Simulation summary

* La2MoO6 (space group Ccce): r2SCAN+rVV10 net magnetization 0.00 μB/atom